A substitutional Sc impurity at the Hf site adjacent to a substitutional F impurity at the O site (Sc<sub>Hf</sub>–F<sub>O</sub>) in o-hafnia [Pca2<sub>1</sub>] (charge -1, spin 1/2, on the O site with 3 Hf at a mean 2.10 Å, about C1 symmetry, nucleus: O with 4 Hf at 2.11 to 2.25 Å, 2.25 Å from the atom with the most spin) was studied in r2SCAN on HSE06 geometries (remark: this charge is never the stable one; the electron may be partly the host's own), where its quadrupole coupling eQVzz/h of ¹⁷O equals 1.11 MHz and its net spin on the atom (in its Voronoi cell) equals 0.089 electrons.
Within r2SCAN on HSE06 geometries, a substitutional Mg impurity at the Ga site adjacent to a substitutional Al impurity at the Ga site (Mg<sub>Ga</sub>–Al<sub>Ga</sub>) in monoclinic gallium(III) oxide (charge +1, spin 1, on the Ga site with 6 O at a mean 2.00 Å and the Ga site with 6 O at a mean 2.00 Å, about C1 symmetry, nucleus: O with 2 Ga at 1.86 to 1.87 Å and 1 Al at 1.88 Å, 5.12 Å from the atom with the most spin) is found to have a quadrupole coupling eQVzz/h of ¹⁷O of 5.14 MHz and a net spin on the atom (in its Voronoi cell) of 0.085 electrons.
Within HSE06 hybrid DFT, a substitutional N impurity at the O site adjacent to a substitutional N impurity at the O site (N<sub>O</sub>–N<sub>O</sub>) in zircon-type hafnium orthosilicate (charge -1, spin 1/2, about C1 symmetry, nucleus: O with 1 Si at 1.62 Å and 2 Hf at 2.18 to 2.23 Å, 2.85 Å from the atom with the most spin) (remark: this charge is never the stable one; the sign means little, as η is near 1) is found to have a quadrupole coupling eQVzz/h of ¹⁷O of 2.70 MHz and a field-gradient asymmetry η of 0.92.
Within r2SCAN on HSE06 geometries, a substitutional Mg impurity at the Al site (Mg<sub>Al</sub>) in θ-aluminum oxide (charge 0, spin 1/2, on the Al site with 6 O at a mean 1.93 Å, about C1 symmetry, nucleus: O with 3 Al at 1.76 to 1.90 Å, 2.94 Å from the atom with the most spin) (remark: HSE06, which gave the structure, may spread the hole too far) is found to have a quadrupole coupling eQVzz/h of ¹⁷O of 2.03 MHz and a net spin on the atom (in its Voronoi cell) of 0.051 electrons.
A substitutional W impurity at the Hf site adjacent to a substitutional Al impurity at the Zr site (W<sub>Hf</sub>–Al<sub>Zr</sub>) in HfZrO<sub>4</sub> (HZO) [Pc] (polar orthorhombic phase, Hf and Zr in alternate (001) planes, charge -1, spin 1, about C1 symmetry, nucleus: O with 1 W at 2.10 Å, 2 Zr at 2.15 to 2.27 Å and 1 Hf at 2.25 Å, 2.1 Å from the atom with the most spin) was studied in HSE06 hybrid DFT (remark: the sign means little, as η is near 1), where its quadrupole coupling eQVzz/h of ¹⁷O equals 1.48 MHz and its field-gradient asymmetry η equals 0.93.
Within r2SCAN on HSE06 geometries, a H interstitial defect adjacent to a substitutional Ta impurity at the Zr site (H<sub>i</sub>–Ta<sub>Zr</sub>) in monoclinic zirconium dioxide (charge +1, spin 1/2, about C1 symmetry, nucleus: O with 1 Ta at 2.09 Å and 3 Zr at 2.17 to 2.28 Å, 2.09 Å from the atom with the most spin) (remark: this charge is never the stable one) is found to have a quadrupole coupling eQVzz/h of ¹⁷O of -1.34 MHz and a net spin on the atom (in its Voronoi cell) of 0.061 electrons.